First-principles data

1. tetragonal TiScO (P4/nmm), gap: HSE06, wavelength: 365, period: 100, width: 30, height: 150: Meep, on PBEsol wire-grid polarizer extinction ratio at 365 nm 22.6 dB, wire-grid transmittance T at λ = 365 nm 65 %
2. orthorhombic Hf2ScN2 (Immm): Meep, on r²SCAN wire-grid polarizer extinction ratio at 365 nm 21.0 dB, wire-grid transmittance T at λ = 365 nm 64 %